Simulation summary

Calculations on Pd3AgCu2 (P-3m1) with HSEsol+SOC yield a density of states within about 0.2 eV of the Fermi energy of 0.328 states/eV per atom. Calculations on BaSrZn2SiGe (P3m1) with DFT-LDA yield a density of states within about 0.2 eV of the Fermi energy of 0.287 states/eV per atom. Calculations on cubic Cu2Al (Fm-3m, cubic) with HISS yield a density of states within about 0.2 eV of the Fermi energy of 0.328 states/eV per atom and an average Fermi velocity of 13.46 10⁵ m/s. Calculations on orthorhombic Ru2CuAl3 (Cmmm, orthorhombic) (at 7.5 GPa) with r2SCAN+SOC yield a density of states within about 0.2 eV of the Fermi energy of 0.283 states/eV per atom.